First-principles data

rev-vdW-DF2//r²SCAN+rVV10 gives the reaction MoO2Cl2 → MoO2Cl* + Cl* at a full inhibitor layer of butanethiol (bound by BuSH → C4H9* + S* + ½ H2; 2.7 per nm²) on bare W(110) (1.48 nm² cell) (remark: not checked against measurements; the inhibitors move aside, over an unknown barrier; the top may be a constrained point on the way into the layer) a transition-state energy (relative to the separated reactants) of 0.04 eV.
LAK on r²SCAN geometries predicts that an In atom (bonded to 5 O; 2.18 Å from the defect) at an O vacancy (charge +2; the missing O was bonded to 2 In and 2 Zn; nearest metals In at 2.2 Å, In at 2.4 Å, Zn at 2.7 Å, Zn at 2.9 Å and Zn at 3.1 Å) in amorphous InGaZnO4 (cooled at 270 K/ps) (remark: such values missed their lab check, which had only other elements; a learned potential made the glass) has a quadrupole coupling C_Q of ¹¹⁵In of 159 MHz.
HSE06 ΔSCF on r²SCAN+rVV10 geometries predicts that an N atom (bonded to 2 C and Sn, and to Hf of the surface) of intact adsorbed Sn(NMe2)4 on amorphous HfO2 with 6.7 OH per nm² (coverage 0.84 per nm²) (remark: not checked against measurements; one small patch, and a learned potential made the glass; at best metastable, as a reacted form is lower; a bond of the surface opens) has a core-level N 1s binding-energy shift (relative to N bonded to 2 C and Sn in gaseous Sn(NMe2)4) of -0.06 eV.
transition-state theory on optB88-vdW//r²SCAN+rVV10 gives the reaction Ru(acac)2(CO)2 → Ru(acac)2(CO)* + CO (Ru(acac)2(CO)2 = bis(acetylacetonato)dicarbonylruthenium) at a full inhibitor layer of acetic acid (bound by AcOH + OH* → C2H3O2* + H2O; 3.4 per nm²) on non-crystalline SiO2 with 4.1 surface OH groups per square nanometer (surface cell area 1.45 nm², p = 10 Pa) (remark: not checked against measurements; an unconfirmed saddle; one patch of a glass that a learned potential made; the slab has a lower form; with estimated vibrations) a log10 of the reverse rate constant in s⁻¹ (250 °C) of 11.7 and a log10 of the reaction probability per collision (250 °C) of -15.6.
ωB97M(2)//PBE0-D3(BJ) predicts that the gas-phase reaction GaMe2(OiPr) + H2O → GaMe2(OH) + iPrOH (remark: not checked against measurements) has a reaction enthalpy at 298 K of 3.3 kJ/mol.
RPBE//r²SCAN+rVV10 gives the reaction SiMe3(NHSiMe3) → hmds* + H* (by N-H scission; SiMe3(NHSiMe3) = hexamethyldisilazane) on pristine Ru(0001) (cell footprint 1.01 nm²) (remark: r2SCAN+rVV10 missed its lab check on barriers) an activation barrier (from the adsorbed state) of 1.97 eV and a transition-state energy (relative to the separated reactants) of 2.79 eV.
HSE predicts that cubic Laves phase SrPd2 [Fd-3m] (r2SCAN lattice parameters and atomic positions) has a product ρλ of resistivity and mean free path (constant mean free path) of 30.0 ×10⁻¹⁶ Ω m².
r²SCAN predicts that interstitial B at the Σ7 (321)[-111] symmetric tilt grain boundary in CsCl-type NiAl (ground-state solute position, one solute per 0.92 nm² of boundary) has a shortest B-Ni distance from the solute of 1.98 Å, a shortest B-Al distance from the solute of 2.21 Å, a Bader charge of the B solute of -1.59 e and a Voronoi volume of the B solute of 9.1 Å³.
r²SCAN+rVV10 gives an adsorbed antimony cluster of 5 atoms on clean TiN(100) (not reacted with the substrate) (remark: this method missed its lab check) an energy of the heaped or upright form less the flat-lying form of 0.54 eV.
PBEsol on HSE06 geometries gives an interstitial Re atom in c-Si (charge -1, spin 1, about Td symmetry, nucleus: Si with 4 Si at 2.35 to 2.38 Å and 1 Re at 2.71 Å, 2.71 Å from the atom with the most spin, mean of 6 alike) (remark: sensitive to the k-mesh) a net spin on the atom (in its Voronoi cell) of 0.020 electrons.
HSE predicts that magnesium- and zirconium-codoped wurtzite AlN, with 12.5% and 12.5% of cation sites occupied, respectively (zero stress, one Al36Mg6Zr6N48 special quasirandom structure (SQS)) (remark: this method missed its lab check) has a theoretical band gap (counting any defect levels) of 3.10 eV.
LAK on r²SCAN geometries gives a Ga atom (bonded to 4 O; 3.82 Å from the defect) at interstitial H (charge +1; as a hydroxyl; nearest metals Zn at 2.6 Å, In at 2.6 Å, In at 2.8 Å, Zn at 2.8 Å and Ga at 3.0 Å) in amorphous In-Ga-Zn oxide (In:Ga:Zn = 1:1:2) (remark: such values missed their lab check; a learned potential made the glass; the sign means little, as η is near 1) a quadrupole coupling C_Q of ⁷¹Ga of -15.1 MHz.
r²SCAN predicts that a Ga atom (bonded to 5 O; 2.22 Å from the defect) at an O vacancy (charge +2; the missing O was bonded to 2 In and 2 Ga; nearest metals Ga at 2.2 Å, In at 2.3 Å, In at 2.5 Å, Ga at 2.8 Å and Zn at 3.3 Å) in amorphous In-Ga-Zn oxide (In:Ga:Zn = 4:1:1) (remark: not checked against measurements; a learned potential made the glass; includes a lasting rearrangement of the glass; without the cell's charged background, about 0.2 eV higher per unit of positive charge; with the core hole its sign may differ) has an initial-state Ga 1s binding-energy shift (relative to its element's mean in the defect-free film) of 0.32 eV and an initial-state Ga 1s binding-energy shift (relative to the same atom without the defect) of 0.34 eV.
rev-vdW-DF2 gives *MoOCl2 → *MoOCl + *Cl over Mo(111) a Mo-Cl distance in the transition state (breaking bond) of 2.92 Å, a magnitude of the transition state's imaginary frequency (rigid slab) of 72 cm-1, a net Bader charge on the adsorbate in the transition state of -1.45 e and a zero-point correction to the forward barrier of -0.02 eV.
r²SCAN gives Si-site Ir in β-Si3N4 [P6_3/m] (total magnetic moment 1 μB for q = -4 and 0 μB for q = -5) (remark: an unsure charge correction; such values missed their lab check) an emission width at 0 K (hole capture at charge -5) of 0.49 eV.